First-principles data

Al1 F6 Ni1 Tl1 (P312, trigonal), +3.6% (0001) biaxial strain | PBEsol+U | harmonic mean of the directional hole effective masses: 1.300 mₑ | highest spin moment of any atom: 1.794 μB | elastic strain energy: 12.85 meV per atom | ⟨σ$_∥$⟩ (tension positive): 3.723 GPa